Calculated properties

CoSi2 grown by thermal ALD on Si-terminated CoSi2(111) with the pulse sequence Co(iPr-amd)2 → SiHCl3 → H2, doses: 10 Pa for 2 s then 100 Pa for 10 s then 100 Pa for 10 s, with 5 s purges, iPr-amd: N,N'-diisopropylacetamidinate | a mean-field microkinetic model on optB88-vdW//rev-vdW-DF2 (worse than guessing on published processes) (remark: this model missed its lab check; growth from the precursor alone may be false; the precursor already loosens a ligand as it lands; the model has no sink for the precursor's carbon, so any that stays limits growth; saturation is unsure, as dense layers rebuild the surface; no growth of CoSi2, with solid C favoured; that may be false, as this functional puts deposition too far uphill) | net Co growth per cycle (100 °C) 0.00 atoms/nm² | net Co growth per cycle (200 °C) 0.0099 atoms/nm² | net Si growth per cycle (200 °C) 0.010 atoms/nm²
CpCo(CO)2 → O2 → NH3 thermal ALD of Co on Co(0001), doses: 10 Pa for 2 s then 100 Pa for 10 s then 100 Pa for 10 s, with 5 s purges | a mean-field microkinetic model on r²SCAN+rVV10//rev-vdW-DF2 (worse than guessing on published processes) (remark: this model missed its lab check; the model has no sink for the precursor's carbon, so any that stays limits growth; no growth of Co, with solid Co3O4 favoured; that may be false, as this functional puts deposition too far uphill) | net Co growth per cycle (100 °C) 0.00 atoms/nm²